DFT results

Crystal  Symmetry  Method  Remark  Highest optical phonon frequency at Γ [1/cm]
SrTcO3  C2/m  MACE-MPA-0 (machine-learned potential)  without LO-TO splitting  689
NbV6Mo2  C2/m  DFT-PBEsol  without LO-TO splitting  281
Cu5Ge  C2/m, No. 12  DFT-PBEsol  without LO-TO splitting  237
Br6SeTl2  I4/m, No. 87  PET-OMat-S (machine-learned potential)  without LO-TO splitting  204